gas-phase reaction Fe(mmp)2 → Fe(mmp) + mmp, mmp: 1-methoxy-2-methyl-2-propoxo; a collision-limit estimate on ωB97M(2)//PBE0-D3(BJ) (remark: not checked against measurements); upper limit of log10 k∞ (k∞ in s⁻¹) at 200 °C -29.2; upper limit of log10 k∞ (k∞ in s⁻¹) at 300 °C -20.4; upper limit of log10 k∞ (k∞ in s⁻¹) at 400 °C -14.3
CO on Mo(110) precovered with 0.5 ML O in threefold hollow sites, (2×1) cell, molecularly adsorbed at 0.89 per nm²; r2SCAN+rVV10; surface preparation energy (distortion to the adsorption geometry) 0.27 eV; ΔE$_{def}$ of the adsorbate 0.06 eV; interaction energy of the deformed adsorbate and surface -1.70 eV; nonlocal correlation contribution to the adsorption energy (dispersion) -0.19 eV; change in zero-point vibrational energy on adsorption 0.06 eV; maximum harmonic frequency of the adsorbate 1927 cm^-1
S substituting for Al at the Σ5 (210)[001] symmetric tilt grain boundary in CsCl-type RuAl, 2.51 solute atoms per nm²; LAK + Landauer transport (remark: the same calculation in r2SCAN missed its lab check on pure metals' clean boundaries; may not be converged); excess specific resistance relative to the clean boundary 0.79 fΩ m²; specific resistance 2.73 fΩ m²; ⟨R⟩, average electron reflection probability 78.4 %; area-normalized Landauer conductance 0.2869 ×10¹⁵ S/m²
amorphous indium gallium oxide (In:Ga = 1:2 in atomic ratio) with interstitial hydrogen, realization no. 4 of the 180-atom cell, electron chemical potential at the CBM, atomic reference ½H$_2$; HSE06 (relaxed in HSE06) (remark: a learned potential made the glass; not checked against measurements; includes a lasting rearrangement of the glass); formation energy at the energetically preferred site for a hydroxyl beside a pair of trapped electrons, net charge -1 -0.05 eV
the 180° domain wall on (11-20) in wurtzite Al0.583Sc0.208Y0.208N, the armchair inversion boundary, one random arrangement of 240 sites; r2SCAN on r2SCAN+rVV10 geometries (remark: not checked against measurements); domain wall energy 175 mJ/m²; mean ΔE$_{DW}$,mig (flat wall, single step) 135 mJ/m²
amorphous oxide with a metal composition of In:Ga:Zn = 1:3:2, Zn atom (bonded to 4 O; 3.59 Å from the defect) at an O vacancy holding one H (charge -1; as H on metal; the missing O was bonded to 1 In, 1 Ga and 2 Zn; nearest metals Ga at 1.5 Å, Zn at 1.9 Å, Zn at 2.6 Å, In at 2.7 Å and Ga at 3.6 Å); r2SCAN meta-GGA (remark: such values missed their lab check; a learned potential made the glass; it may ionize in a larger cell; metals trap two of the electrons, and in HSE06 such forms are almost never as stable as charge +1); C_Q(⁶⁷Zn) 22.7 MHz; quadrupolar asymmetry parameter η$_Q$ 0.61
C [Fd-3m], cleavage through a sheet of interstitial H in the (111) plane, 18.24 H per nm² or 1 per primitive cell of the plane, neutral cell, cut between atomic planes 1.54 Å apart; PBEsol on rescaled r2SCAN geometries (remark: not checked against measurements; the guests by themselves already part the crystal); change in rigid work of separation per H atom relative to the pure crystal -4.31 eV; maximum traction under rigid separation (estimated at the r2SCAN peak-traction opening) 0.83 GPa; relative change in peak traction compared with the pure crystal, estimated at the r2SCAN peak opening -99.2 %
diamond cubic Si [Fd-3m], Nb on Si's site, charge -1, 2 unpaired electrons; r2SCAN meta-GGA; distance of the niobium atom from its nominal lattice position 0.00 Å
rhombohedral perovskite lanthanum aluminium oxide, lanthanum vacancy (VLa), charge-state-specific ground-state geometry; HSE06 hybrid DFT (remark: rough, as the host's stress is far from linear; not checked against measurements); V$_{rel}$ (q = -3, E$_F$ = VBM) 0.1 Å³; defect relaxation volume in charge state -3 at E$_F$ = E$_{CBM}$ 4.5 Å³; linear strain dependence of the formation energy under in-plane biaxial tension on (001), defect charge -3, Fermi level pinned at the valence band edge 52 meV/%; dE_f/dε (uniaxial stress ∥ [100], tensile ε > 0, q = -3, E$_F$ = E$_{VBM}$) 12 meV/%
nickel disilicide (NiSi$_2$) [Fm$\bar{3}$m], substrate-free layer, 2.18 nm thick, parallel to the (111) plane, 21 atomic planes, both surfaces ending in Si 0.78 Å above the adjacent Ni plane as cut; r2SCAN meta-GGA; g(E$_F$), electronic density of states per atom at the Fermi level 0.297 states/(eV atom)
InGaZnO$_4$ in the amorphous phase, Zn atom (bonded to 4 O; 2.83 Å from the defect) at interstitial H (charge -1; as a hydroxyl; nearest metals Ga at 2.5 Å, In at 2.6 Å, Zn at 2.8 Å, Zn at 2.9 Å and In at 3.1 Å); r2SCAN meta-GGA (remark: not checked against measurements; a learned potential made the glass; it may ionize in a larger cell; metals trap two of the electrons, and in HSE06 such forms are almost never as stable as charge +1; without the cell's charged background, about 0.2 eV higher per unit of positive charge; with the core hole its sign may differ); Zn 1s BE shift (initial state only) vs. mean Zn BE of the defect-free film -0.33 eV; initial-state Zn 1s core-level binding energy shift relative to the same atom in the defect-free structure 0.19 eV
ordinary bond between two As atoms in the near-interface region of Al$_2$O$_3$ on (001)-oriented, As-terminated In$_{0.5}$Ga$_{0.5}$As, 1.2 Å into the In0.5Ga0.5As from interface 1, the upper As-terminated (001) face of In0.5Ga0.5As against Al2O3, total charge 0, reaction: among the atoms of As-As + H2, a step that breaks As-As and H-H and forms As-H and As-H; HSE06 hybrid DFT (remark: one path at one site in one model; a more direct path may be much lower; not checked against measurements); activation energy of the forward reaction 1.02 eV; reverse energy barrier 0.71 eV